compound & space group & case & method & remark & result \\
\hline
CuPt-ordered AlAs$_2$Ga & - & manganese-on-gallium substitution & r2SCAN with HSE06 band edges & further charges may be stable & unpaired-spin count for q = 0 4; unpaired-spin count for q = -1 5 \\
hexagonal CuGeLa$_3$Se$_7$ & P6$_3$ & antisite germanium on the lanthanum sublattice & r2SCAN+rVV10 with HSE06 band edges & further charges may be stable & unpaired-spin count for q = 0 1; unpaired-spin count for q = -1 0.00 \\
Ti2O(PO4)2 & P-1 & Ta on Ti's site, site 2i at 0.28 0.77 0.15 & r2SCAN with HSE06 band edges & further charges may be stable & unpaired-spin count for q = +1 0.00; unpaired-spin count for q = 0 1 \\
orthorhombic CaF$_3$K & Pnma & vacancy on the fluorine sublattice, Wyckoff 4c, x = 0.47, y = 0.25, z = 0.58 & r2SCAN with HSE06 band edges & - & unpaired-spin count for q = +1 0.00; unpaired-spin count for q = 0 1; unpaired-spin count for q = -1 0.00 \\
rhombohedral Al$_4$As$_4$CdSe & R3m & vacancy on the cadmium sublattice & r2SCAN with HSE06 band edges & further charges may be stable & unpaired-spin count for q = -1 1; unpaired-spin count for q = -2 0.00 \\
tetragonal Ag$_3$Al$_2$InSe$_6$ & I$\bar{4}$ & vacancy on the aluminum sublattice, Wyckoff 2d, x = 0, y = 0.5, z = 0.75 & r2SCAN+rVV10 with HSE06 band edges & further charges may be stable & unpaired-spin count for q = +3 0.00; unpaired-spin count for q = +1 0.00; unpaired-spin count for q = 0 1; unpaired-spin count for q = -1 2; unpaired-spin count for q = -2 1; unpaired-spin count for q = -3 0.00 \\
ordered inverse spinel Ga$_2$MgO$_4$ & P4$_1$22 & vacancy on the gallium sublattice, site multiplicity 4, Wyckoff letter b, coordinates 0.5, 0.24, 0 & r2SCAN with HSE06 band edges & - & unpaired-spin count for q = -2 1; unpaired-spin count for q = -3 0.00 \\
tetragonal B$_2$CS & I$\bar{4}$2d & sulfur self-interstitial & r2SCAN with HSE06 band edges & - & unpaired-spin count for q = +1 1; unpaired-spin count for q = 0 0.00 \\
monoclinic BrGaPo & P2$_1$/c & nickel-on-gallium substitution & r2SCAN+rVV10 with HSE06 band edges & further charges may be stable & unpaired-spin count for q = -1 2; unpaired-spin count for q = -2 1 \\
skutterudite Fe$_{4}$CeP$_{12}$ & - & P vacancy & r2SCAN with HSE06 band edges & - & unpaired-spin count for q = +2 1 \\
rhombohedral AlGaO$_3$ & R32 & nitrogen-on-oxygen substitution, reduced coordinates (0.71, 0, 0.5), position 9e & r2SCAN with HSE06 band edges & further charges may be stable & unpaired-spin count for q = +3 0.00; unpaired-spin count for q = +2 1; unpaired-spin count for q = +1 0.00; unpaired-spin count for q = 0 1; unpaired-spin count for q = -1 0.00 \\
alpha-P$_2$Zn & - & vacancy on the phosphorus sublattice, site multiplicity 8, Wyckoff letter b, coordinates 0.01, 0.02, 0.37 & r2SCAN with HSE06 band edges & - & unpaired-spin count for q = +1 0.00; unpaired-spin count for q = 0 1; unpaired-spin count for q = -1 0.00 \\
tetragonal O$_6$Pb$_2$TiZr & P4mm & aluminum-on-zirconium substitution & r2SCAN with HSE06 band edges & - & unpaired-spin count for q = +1 0.00; unpaired-spin count for q = 0 1; unpaired-spin count for q = -1 0.00 \\
double perovskite Ba$_2$InO$_6$Ta & - & nitrogen-on-oxygen substitution & r2SCAN with HSE06 band edges & - & unpaired-spin count for q = +3 2; unpaired-spin count for q = +2 1; unpaired-spin count for q = +1 2; unpaired-spin count for q = 0 1; unpaired-spin count for q = -1 0.00 \\
beta-B2O3 & Cmc21 & B vacancy & r2SCAN with HSE06 band edges & - & unpaired-spin count for q = +2 1; unpaired-spin count for q = +1 0.00; unpaired-spin count for q = 0 1; unpaired-spin count for q = -1 2; unpaired-spin count for q = -2 1; unpaired-spin count for q = -3 0.00 \\
MgBeS2 & I-42d & Al on Mg's site & r2SCAN with HSE06 band edges & further charges may be stable & unpaired-spin count for q = +1 0.00; unpaired-spin count for q = 0 1 \\
ilmenite-type CuO$_3$V & R$\bar{3}$ & manganese-on-copper substitution & r2SCAN with HSE06 band edges & - & unpaired-spin count for q = +1 5 \\
La2O2Se & P-3m1 & Se on O's site & r2SCAN with HSE06 band edges & - & unpaired-spin count for q = +1 1; unpaired-spin count for q = 0 0.00; unpaired-spin count for q = -1 1 \\
Hf2RuPdBi2 & I-42d & Hf vacancy & r2SCAN with HSE06 band edges & further charges may be stable & unpaired-spin count for q = 0 0.00; unpaired-spin count for q = -1 1; unpaired-spin count for q = -3 1; unpaired-spin count for q = -4 0.00 \\
melilite-type Ge$_2$MgO$_7$Sr$_2$ & - & antimony-on-germanium substitution & r2SCAN with HSE06 band edges & - & unpaired-spin count for q = +1 0.00; unpaired-spin count for q = 0 1; unpaired-spin count for q = -1 0.00 \\
orthorhombic O$_4$ScV & Cmcm & vanadium self-interstitial & r2SCAN with HSE06 band edges & - & unpaired-spin count for q = +4 1; unpaired-spin count for q = +3 2; unpaired-spin count for q = +2 3; unpaired-spin count for q = +1 4; unpaired-spin count for q = -1 4 \\
tetragonal CaO$_8$V$_2$Zr & I$\bar{4}$m2 & niobium-on-zirconium substitution & r2SCAN with HSE06 band edges & - & unpaired-spin count for q = +1 0.00; unpaired-spin count for q = 0 1; unpaired-spin count for q = -1 0.00 \\
orthorhombic Ba$_2$GaInO$_5$ & Imma & vacancy on the barium sublattice & r2SCAN with HSE06 band edges & further charges may be stable & unpaired-spin count for q = -1 1; unpaired-spin count for q = -2 0.00 \\
monoclinic ZrO2 & P21/c & interstitial Cu & r2SCAN with HSE06 band edges & further charges may be stable & unpaired-spin count for q = +3 0.00; unpaired-spin count for q = +2 1; unpaired-spin count for q = +1 0.00; unpaired-spin count for q = -1 0.00 \\